DD-PBE0 gives F on O's site in amorphous Ga-Zn oxide (Ga:Zn = 1:2) (at an O site originally bonded to Ga at 1.83 Å, Ga at 1.85 Å, Zn at 1.99 Å, Fermi level at the conduction band minimum, against ½F2 and ½O2) (remark: a learned potential made the glass; not checked against measurements; one site in one model) an energy required to form the defect in charge state +1 of 0.54 eV and an energy required to form the defect in charge state -1 of 0.52 eV.
rev-vdW-DF2 predicts that TiBr/C54-TiSi2(111) (Si-terminated, Si precoverage 8.8 nm⁻²) (supercell area of 1.36 nm²) (remark: this method missed its lab check on clean surfaces) has a formation energy (reference species: Ti(s), HBr(g), H2(g)) of -2.55 eV and a shift in adsorption energy vs. the clean surface (positive if weaker) of -0.10 eV.
hybrid DFT (HSE06) predicts that V_O near the a-HfO2/a-Al2O3 interface (z = 0.5 Å into a-Al2O3 (z = 0 at interface 2), bonding neighbors: 2 Al, 1 Hf, EF = 0 at the a-HfO2 VBM, O2 molecules as chemical potential reference) (remark: one site in one model; a nearby site is lower; a lower state of another sort isn't counted; not converged with the cell's size; a lower structure may be missing; not checked against measurements) has a formation energy of the +2 charge state of -0.25 eV.
rev-vdW-DF2 gives O-precovered Rh(111) (7.9 O per nm²) with adsorbed CCHCHCHCO (supercell area of 1.01 nm²) (remark: this method missed its lab check on clean surfaces; the layer rearranges into a higher form than its reference, and a lower one may exist; the search may have missed a lower arrangement of the layer) a formation energy relative to CH4(g), H2O(g) and H2(g) of 6.96 eV and a shift in adsorption energy vs. the clean surface (positive if weaker) of 1.95 eV.
r2SCAN+rVV10//rev-vdW-DF2 gives CH2C(O)O adsorbed on Ir(111) precovered with 9.7 O per nm² (1.03 nm² cell) (remark: the same calculation in rev-vdW-DF2 missed its lab check on clean surfaces; the layer rearranges into a higher form than its reference, and a lower one may exist; the search may have missed a lower arrangement of the layer) a formation energy relative to CH4(g), H2O(g) and H2(g) of 3.42 eV and a shift in adsorption energy vs. the clean surface (positive if weaker) of 1.12 eV.
DD-PBE0 gives the O2 interstitial in amorphous InGaZnO4 with a low mass density of 4.75 g cm⁻³ (cavity-adjacent position occupied in the 0 charge state by spin-triplet O2, both O atoms uncoordinated by metal, εF at the CBM, chemical potential taken from O2 gas) (remark: a learned potential made the glass; not checked against measurements, and a related check on crystals missed; without dispersion; one site in one model) an energy required to form the defect in charge state 0 of 0.00 eV and an energy required to form the defect in charge state -1 of -0.99 eV.
r2SCAN+rVV10//rev-vdW-DF2 predicts that COH/IrSi(011), Si-terminated, axes b < a < c (remark: the same calculation in rev-vdW-DF2 missed its lab check) has a formation energy relative to CH4(g), H2O(g) and H2(g) of 2.09 eV.
DFT (r2SCAN) gives substitutional F at the O site in a-InGaZnO with In:Ga:Zn = 2:2:1 (O site originally coordinated by two Ga (1.87, 1.90 Å) and one In (2.33 Å), Fermi level at the CBM, referenced to ½F2 and ½O2) (remark: a learned potential made the glass; not checked against measurements; one site in one model; in a larger cell the conduction band may take its electrons) an energy required to form the defect in charge state -1 of 1.40 eV.
RPBE//rev-vdW-DF2 gives Ru(0001) with adsorbed CCHCH2CO (remark: the same calculation in rev-vdW-DF2 missed its lab check) a formation energy relative to CH4(g), H2O(g) and H2(g) of 5.18 eV.
r2SCAN+rVV10//rev-vdW-DF2 gives Co(0001) with adsorbed CH (remark: the same calculation in rev-vdW-DF2 missed its lab check) a formation energy relative to CH4(g) and H2(g) of 1.47 eV.
optB88-vdW//rev-vdW-DF2 predicts that ZnF adsorbed on W(110) (remark: the same calculation in rev-vdW-DF2 missed its lab check; some starts fell apart, so it may be short-lived) has a formation energy (reference species: Zn(s), HF(g), H2(g)) of -1.41 eV.
r2SCAN+rVV10//rev-vdW-DF2 predicts that cyclo[C(CH2CH3)(SiCl)CHCHCHCH]/CsCl-type RuSi(110) (Ru/Si termination) (remark: the same calculation in rev-vdW-DF2 missed its lab check) has a formation energy referenced to gas-phase CH4, SiH4, HCl and H2 of 5.22 eV.
optB88-vdW//rev-vdW-DF2 gives SiClOH adsorbate on Mo5Si3(110), Si-terminated (remark: the same calculation in rev-vdW-DF2 missed its lab check) a formation energy referenced to gas-phase H2O, SiH4, HCl and H2 of -2.72 eV.
HSE06 (relaxed in HSE06) gives O_i defect in amorphous Ga-Zn oxide, cation ratio Ga:Zn = 1:5 (at a site where it rests at charge 0 as a peroxide ion, with O bonded to Zn at 2.01 Å, Zn at 2.05 Å, Zn at 2.08 Å, and O bonded to Zn at 2.00 Å, Zn at 2.14 Å, Fermi level at the conduction band minimum, against ½O2) (remark: a learned potential made the glass; not checked against measurements, and a related check on crystals missed; one site in one model; includes a lasting rearrangement of the glass) an energy required to form the defect in charge state -2 of -1.58 eV.
RPBE//rev-vdW-DF2 gives SiH adsorbed on Mo(110) with a precoverage of 7.1 SiCl nm⁻² (supercell area of 1.12 nm²) (remark: the same calculation in rev-vdW-DF2 missed its lab check on clean surfaces) a formation energy relative to SiH4(g) and H2(g) of -0.23 eV and a shift in adsorption energy vs. the clean surface (positive if weaker) of 0.97 eV.
HISS predicts that substitutional Cl at the O site in a-InGaZnO with In:Ga:Zn = 2:1:1 (O site with O–In bonds of 2.02, 2.06 and 2.12 Å before defect formation, εF at the CBM, μ = ½E(Cl2) and ½E(O2)) (remark: a learned potential made the glass; not checked against measurements; one site in one model; the ion has left its site, so it's more like an interstitial near a neutral vacancy) has an energy required to form the defect in charge state -1 of 2.58 eV.
DFT (r2SCAN) predicts that substitutional N at the O site in a-InGaZnO with In:Ga:Zn = 1:2:1 (O site originally coordinated by two Ga (1.82, 1.90 Å) and one In (2.20 Å), Fermi level at the CBM, referenced to ½N2 and ½O2) (remark: a learned potential made the glass; not checked against measurements, and a related check on crystals missed; one site in one model) has an energy required to form the defect in charge state +1 of 5.53 eV and an energy required to form the defect in charge state -1 of 3.87 eV.
HISS predicts that an O vacancy near the interface of amorphous SiO2 on amorphous InGaZnO4 (model 2) (4.2 Å into the amorphous InGaZnO4 from interface 1, at a site bonded to 3 Ga, Fermi level at the VBM of amorphous InGaZnO4, against O2 molecules) (remark: one site in one model; not checked against measurements) has a formation energy of the +1 charge state of 2.09 eV and a formation energy of the 0 charge state of 4.96 eV.
hybrid DFT (HSE06) gives interstitial O in amorphous In-Zn oxide (In:Zn = 1:1) (at a site where it rests at charge 0 as a peroxide ion, with O bonded to Zn at 1.96 Å, In at 2.13 Å, and O bonded to Zn at 1.92 Å, In at 2.35 Å, Fermi level at the conduction band minimum, against ½O2) (remark: a learned potential made the glass; not checked against measurements, and a related check on crystals missed; one site in one model) an energy required to form the defect in charge state 0 of 0.88 eV and an energy required to form the defect in charge state -2 of -0.52 eV.
DD-PBE0 predicts that substitutional N at the O site in a-InGaZnO with In:Ga:Zn = 2:1:3 (O site originally coordinated by two Zn (1.88, 1.92 Å) and one In (2.04 Å), Fermi level at the CBM, referenced to ½N2 and ½O2) (remark: a learned potential made the glass; not checked against measurements, and a related check on crystals missed; one site in one model) has an energy required to form the defect in charge state -1 of 4.01 eV.
optB88-vdW//rev-vdW-DF2 gives SiCl2F adsorbate on NbSi2(10-12), Si-terminated (remark: the same calculation in rev-vdW-DF2 missed its lab check) a formation energy referenced to gas-phase HF, SiH4, HCl and H2 of -3.76 eV.
optB88-vdW//rev-vdW-DF2 predicts that CH3CH2C adsorbate on the silicon-terminated (112) face of tetragonal-phase MoSi2 (remark: the same calculation in rev-vdW-DF2 missed its lab check) has a formation energy relative to CH4(g) and H2(g) of 1.86 eV.
HISS predicts that V_O near the a-HfO2/a-In3GaZn2O8 interface (a-In3GaZn2O8 side, 5.5 Å from interface 2, local coordination 1 Ga + 1 In + 1 Zn, Fermi level at the valence band maximum of a-In3GaZn2O8, O2 molecule reference) (remark: one site in one model; a nearby site is lower; a lower state of another sort isn't counted; not converged with the cell's size; a lower structure may be missing; not checked against measurements) has a formation energy of the +2 charge state of -2.61 eV.
rev-vdW-DF2 predicts that SiClF adsorbed on the Ni/Si-terminated NiSi(111) surface (remark: this method missed its lab check; some starts fell apart, so it may be short-lived) has a formation energy referenced to gas-phase HF, SiH4, HCl and H2 of -2.88 eV.